Computed values

When AgMg$_2$Ga in R3m, #160 is calculated with SOGGA, the formation energy per atom is -0.11 eV atom⁻¹.
We ran DSH on KTaO3 in R-3 and found that its calculated bandgap energy is 7.93 eV. In experiments on KTaO3 (Pm-3m), the band gap is 3.6 eV (n-type).
We ran SCAN on Mg$_2$SeTe in R$\bar{3}$m, #166 and found that its calculated bandgap energy is 1.02 eV.
When Mo$_3$W in Pm$\bar{3}$n, #223 (on the lattice of Ta3W) is calculated with WC (remark: doubtful), the electronic density of states near the Fermi level (within about 0.2 eV) is 0.554 states/eV per atom.
When Ga$_2$AlP$_3$ in I$\bar{4}$m2, #119 (+0.75% biaxial strain in the (001) plane) is calculated with GGA-PBEsol, the lowest zone-centre optic mode frequency (negative when imaginary) is 97.58 cm^-1, the orientation-averaged phonon thermal conductivity at 300 K is 43.38 W m⁻¹ K⁻¹, the lattice thermal conductivity perpendicular to the c axis at 300 K is 47.02 W m⁻¹ K⁻¹ and the Tr(κ$_L$)/3 at 300 K with zero isotopic mass variance is 44.55 W m⁻¹ K⁻¹.
When Sc2RuCd2 in I4/mmm is calculated with r2SCAN+SOC, the average volume per atom is 19.5 A^3/atom.
When Sr$_2$Sc in I4/mmm, #139 is calculated with LDA, the average volume per atom is 35.9 A^3/atom.
We ran r²SCAN on CeFeGe3 in I4mm (remark: without LO-TO splitting) and found that its highest phonon wavenumber at q = 0 (without LO–TO splitting) is 325 cm^-1.